First-principles data

Formula, Space group, System, Functional, Remark, Result
Mo2 N15 Ti10 Zr3, P1, near configuration, r²SCAN+SOC, -, electronic DOS in a window of about ±0.4 eV centered on the Fermi energy 0.378 states/eV per atom
As1 P1 Se10 Ti2 Tl2, Cm, -, PBE, doubtful, mh* (harmonic average over directions) 1.254 m₀
Cs3AlF6, Fm-3m, "O substituting for F, 1 in 24", PBE, -, total spin magnetic moment of the cell 1 μB; max. atomic spin moment ms 0.718 μB
ZrCl₃ (zirconium trichloride), P6₃/mcm, -, r²SCAN+D3(BJ), doubtful, electronic DOS in a window of about ±0.4 eV centered on the Fermi energy 0.498 states/eV per atom
Fe1 Pd1 Si2(001) slab, P2₁, d_slab = 9.3 Å, PBE, doubtful, γ_surf 1.55 J/m2
F12 Mn1 Sb2, P-1, -, LDA, -, magnetic moment 0.33 μB/atom
C8 Si5 Zr3, P-4, "aluminum replacing silicon (site 4 of 4), sublattice concentration 1/10", PET-OMat-S+D3(BJ) (machine-learned potential), doubtful: it relaxed to a cell whose proportions differ from the given one's by over 8%, substitution energy 0.11 eV
LiAsSe2, C2/m, -, PBEsol, -, shortest interatomic distance d_min 2.342 Å
RuSe₂ (ruthenium diselenide), Pa-3, "(001) slab, d_slab = 5.9 Å", PBEsol, -, average nearest-neighbor distance ⟨dNN⟩ 2.387 Å; slab thickness between the outermost nuclei 4.335 Å; shortest interatomic distance d_min 2.376 Å
Mo3 Se4 Te4 W1, Pm, "arsenic replacing tellurium (site 4 of 4), doped with 25% arsenic", rev-vdW-DF2, -, a-axis length 5.856 Å; unit-cell edge length b 3.406 Å; unit-cell parameter c 13.30 Å; mean distance between the dopant and its 3 nearest neighbours 2.560 Å; relative change in mean atomic volume -3.827 %
TaGe₂ (tantalum digermanide), -, "(0001)-oriented film, thickness ~9 Å, Al replacing the outermost Ge atoms", r2SCAN, -, calculated electronic band gap 0.00 eV
C1 Hf2 N1, C2, "sulfur replacing carbon (site 3 of 3), sublattice concentration 1/9", PBE, -, electronic DOS in a window of about ±0.4 eV centered on the Fermi energy 0.227 states/eV per atom